GGA-PBEsol gives a nanosheet of AgBiCl4 (uniaxially strained by +4% along a shortest lattice vector, transverse dimensions unchanged) a CBM effective mass of 0.55 mₑ. DFT-LDA gives CoAuSe4 [No. 14] (under biaxial strain of -1% in the (001) plane) a density of states within about 0.4 eV of the Fermi energy of 0.544 states/eV per atom. r²SCAN predicts that LaScGa2O6 [I-42m] (remark: doubtful) has a hole effective mass (harmonic mean over directions) of 1.057 mₑ. r²SCAN predicts that B4PAs2Sb [No. 160] (remark: doubtful: it includes the strain energy of another functional's geometry) has a heat of formation of 0.00 eV/atom. GW (G0W0@PBE) gives Y2HfGeO7 [No. 8] a calculated E_g (direct) of 6.177 eV. GGA-PBEsol predicts that Pb4Sn2Bi2O13 [Imm2] has a hole effective mass (harmonic mean over directions) of 1.726 mₑ. HSE06@PBE gives bixbyite Al2O3 [Ia-3] a calculated energy gap of 7.33 eV. As measured, Al2O3 (phase not stated) has a band gap of 8.7 eV (approximate value). GGA-PBEsol gives BaFe2P2 [I4/mmm] a calculated energy gap of 0.00 eV. GGA-PBEsol predicts that MnSe [No. 194] (+1% [0001] uniaxial strain) has a lowest ω_opt(Γ) (< 0 if imaginary) of 99.83 1/cm. GFN1-xTB (tight binding) predicts that In5AlN6 [No. 156] has a volume of 16.6 Å3/atom. MACE-MPA-0+D3(BJ) (machine-learned potential) predicts that Al4TeSeS2 [P3m1] (+1% uniaxial strain along [11-20]) has a volume of 25.0 Å3/atom. Tersoff (force field) gives zinc-blende GaN (under biaxial strain of -2.4% in the (110) plane) an energy relative to the unstrained structure of 16.43 meV per atom and an average in-plane stress (σ_xx + σ_yy)/2 (tensile > 0) of -9.832 GPa.